{"formula": "t-hafnia", "case": "scandium replacing hafnium, with the pure elements as reservoirs", "xc": "rev-vdW-DF2 with HSE06 band edges", "remark": "not checked against measurements", "defect formation energy at mid-gap [eV]": 0.42, "energetically most favorable charge state, Fermi level halfway between VBM and CBM [e]": -1}